First-principles data

fluorine-covered α-cristobalite SiO2(101) at 4.9 F atoms/nm², etch step (*O)3SiF + H(g) → (*O)2SiF• + *OH (H• breaking the Si-O back bond, from the O side), 1.63 nm² surface cell | HSE06-D3(BJ)//r2SCAN+rVV10 with a CCSD(T) cluster correction (remark: this method missed its lab check on barriers; a lower path may exist; semilocal DFT tends to lower or remove radicals' barriers) | activation barrier relative to the adsorbed reactants: 2.01 eV | transition-state energy relative to the separated reactants: 1.99 eV | energy barrier for the reverse reaction: 0.71 eV | overall activation barrier ΔE‡ (largest uphill difference between any state and a subsequent one): 2.01 eV